Computed values

formula, symmetry, system, method, result
orthorhombic Cl3F, "Cmc21, no. 36", under 6 GPa, PBEsol+D3, calculated VBM–CBM gap 1.28 eV
trigonal CsGeSb, "P3m1, no. 156", -, DFT-r2SCAN, lowest zone-centre optic mode frequency (negative when imaginary) 58.32 cm⁻¹
Hf2SnPtS8, P3m1, -, r2SCAN+rVV10, CBM effective mass 0.56 m_e
CaPdSn, P4/nmm, on the lattice of CaNiSn, HISS, average DOS within approximately ±0.2 eV of the Fermi level 0.444 states/eV per atom